DFT results

Formula  Case  Theory  Remark  Vacancy-mechanism activation energy referenced to W self-diffusion, ΔE_m − E_b with E_b positive for attraction [eV]
Zr_W substitutional defect in amorphous Ni55W45  sample mean, one value per site  RPBE on r²SCAN geometries  the same calculation in r2SCAN missed its lab check; a learned potential made the glass; some hops end in hardly any well; only 1 site gave a value; sites were chosen for an easy hop of the host's atom  -0.87
Na_W substitutional defect in amorphous W50Si20N30  sample mean, one value per site  r2SCAN  not checked against measurements; a learned potential made the glass; some hops differ from the host atom's; only 1 site gave a value; sites were chosen for an easy hop of the host's atom  -1.12